DFT results

formula & symmetry & system & method & DOS near E_F (about ±0.4 eV) [states/eV per atom] \\
\hline
Si3C & P3m1, trigonal & point defect N_C (site 1 of 3), 16.7% N & DFT (LDA) & 0.230 \\